Task: estimate the LAK result for a freestanding sheet of WSeS (tungsten sulfoselenide) (remark: doubtful).
Answer: ionization energy 5.38 eV

Task: estimate the DFT (PBE) result for a sheet of W2Se3Te (+3.2% biaxial strain in its plane) (remark: doubtful).
Answer: ionization energy 4.90 eV